Fe3Ni (Immm, No. 71), P = 4 GPa by SOGGA → DOS near E_F (about ±0.2 eV) 1.119 states/eV per atom, average Fermi velocity 2.518 10⁵ m/s, spin polarisation in the vicinity of the Fermi level -39.72 %, largest local spin magnetic moment μ_spin 2.516 Bohr magnetons
CuAuAgIn (Pmm2, No. 25) by SOGGA11 → DOS near E_F (about ±0.2 eV) 0.322 states/eV per atom
dihafnium silicide (I4/mcm, No. 140), -3% uniaxial strain parallel to [100] by OFR2 → DOS near E_F (about ±0.2 eV) 0.407 states/eV per atom, strain energy E_s 12.50 meV/atom, σ (uniaxial, tension positive) -7.169 GPa
indium(III) antimonide (P-6m2, No. 187), constrained to the InBi lattice by AM05 → DOS near E_F (about ±0.2 eV) 0.560 states/eV per atom, average Fermi velocity 9.560 10⁵ m/s
chi-WCo3, ↑↓↑↓ spin stacking of (0001) planes by PBEsol → DOS near E_F (about ±0.2 eV) 1.009 states/eV per atom, largest local spin magnetic moment μ_spin 0.000 Bohr magnetons, energy relative to the ferromagnetically initialized state 3.39 meV per Co atom
CaFeAgSi2 (I-4m2, No. 119) by PBEsol (remark: not the ground state) → DOS near E_F (about ±0.2 eV) 0.722 states/eV per atom, spin polarisation in the vicinity of the Fermi level -29.35 %, largest local spin magnetic moment μ_spin 1.910 Bohr magnetons
NiAg2CuIn2 (P3m1, No. 156), (0001) biaxial strain, ε_∥ = -4.5%, ε_⊥ = 0 by OFR2 → DOS near E_F (about ±0.2 eV) 0.288 states/eV per atom
BaMg2Ge2 (I4/mmm, No. 139) by r2SCAN → DOS near E_F (about ±0.2 eV) 0.239 states/eV per atom
ZrNb2Si3Ge3 (C2, No. 5) by HSE06 → DOS near E_F (about ±0.2 eV) 0.186 states/eV per atom
HfTaMoS6 (R3, No. 146) by PBEsol → DOS near E_F (about ±0.2 eV) 0.833 states/eV per atom, largest local spin magnetic moment μ_spin 0.000 Bohr magnetons
Ni2AgSn (Ama2, No. 40), P = 8 GPa by HSE06 → DOS near E_F (about ±0.2 eV) 0.390 states/eV per atom
vanadium-gallium (P63/mmc, No. 194) by HISS (remark: doubtful: the average over energy may be far from the value at the Fermi level itself, and can even change the other way) → DOS near E_F (about ±0.2 eV) 0.532 states/eV per atom
La2InO2 (I4/mmm, No. 139) by rMS-RPBEl (remark: doubtful: the average over energy may be far from the value at the Fermi level itself, and can even change the other way) → DOS near E_F (about ±0.2 eV) 0.916 states/eV per atom
TiVO3 (Pm-3m, No. 221) by PBEsol (remark: not the ground state; doubtful) → DOS near E_F (about ±0.2 eV) 0.775 states/eV per atom, largest local spin magnetic moment μ_spin 1.459 Bohr magnetons
Re2WS4Te2 (P3m1, No. 156) by rev-vdW-DF2 → DOS near E_F (about ±0.2 eV) 0.449 states/eV per atom
In2Al2NAs3 (Amm2, No. 38), [100]–[001] shear strain: +2.25% by r2SCAN-L (remark: doubtful: the average over energy may be far from the value at the Fermi level itself, and can even change the other way) → DOS near E_F (about ±0.2 eV) 0.124 states/eV per atom
Mg2PdCu3 (R-3m, No. 166), constrained to the Mg2NiCu3 lattice by PBEsol → DOS near E_F (about ±0.2 eV) 0.312 states/eV per atom
HfTaV2O6 (R3) by PBEsol (remark: not the ground state; doubtful: it relaxed to a cell whose proportions differ from the given one's by over 8%) → DOS near E_F (about ±0.2 eV) 0.439 states/eV per atom, spin polarisation in the vicinity of the Fermi level 46.83 %, largest local spin magnetic moment μ_spin 1.808 Bohr magnetons
Hg2BeTe3 (P-3m1) by PBEsol+D3(BJ) → DOS near E_F (about ±0.2 eV) 0.466 states/eV per atom
BaRh2Sn (R-3m, No. 166) by OFR2 → DOS near E_F (about ±0.2 eV) 0.730 states/eV per atom, average Fermi velocity 4.190 10⁵ m/s
Mn2Ru4SiGe (P4/mmm) by PBEsol → DOS near E_F (about ±0.2 eV) 0.572 states/eV per atom, spin polarisation in the vicinity of the Fermi level 94.24 %, isotropic shear modulus μ (Hill approximation) 129.3 GPa, Hill-averaged Young's modulus 333.7 GPa, single-crystal elastic constant C11 453.2 GPa, single-crystal elastic constant C12 144.4 GPa
Hf2MnCo3 (R-3m, No. 166), under biaxial strain of -1% in the (0001) plane by OFR2 → DOS near E_F (about ±0.2 eV) 1.142 states/eV per atom, spin polarisation in the vicinity of the Fermi level -4.50 %, largest local spin magnetic moment μ_spin 2.237 Bohr magnetons
Sb5Te2 (I4/mmm, No. 139) by LDA → DOS near E_F (about ±0.2 eV) 0.623 states/eV per atom
RuIrCu2Al2 (Fmm2, No. 42) by PBEsol → DOS near E_F (about ±0.2 eV) 0.530 states/eV per atom, isotropic shear modulus μ (Hill approximation) 28.90 GPa, Hill-averaged Young's modulus 82.61 GPa, Voigt-Reuss-Hill Poisson ratio ν_VRH 0.429, longitudinal wave speed c_L in a polycrystal 4.873 km s⁻¹, S-wave velocity of the polycrystalline material 1.715 km s⁻¹